Computed values

Q: What does DFT-LDA give for a neutral Nb vacancy in TaNbAl6 [P4/mmm] (32-atom cell, from the pure elements) (remark: doubtful: it includes the strain energy of another functional's geometry)?
A: The defect formation energy is 2.72 eV.

Task: estimate the optB88-vdW result for the neutral S vacancy (V_S) (site 6 of 6) in trigonal Zn2CdS3 [P3m1] (36-atom supercell, referenced to the pure elements) (remark: doubtful: it includes the strain energy of another functional's geometry).
Answer: defect formation energy 4.01 eV